Simulation summary

gaseous SiCl2(OiPr), name: dichloro(isopropoxo)silicon by ωB97X-D3(BJ) → Hirshfeld spin on the isopropoxo ligand 0.11